{"compound": "kesterite-type Cu2ZnSnSe4", "system": "at a pressure of 3 GPa", "method": "HISS+SOC", "calculated min. direct gap [eV]": 1.192, "experiment": "Cu2ZnSnSe4 (kesterite, I-4) at ambient pressure: band gap = 1.05 eV (direct, at zone centre, diffuse reflectance and transmission)"}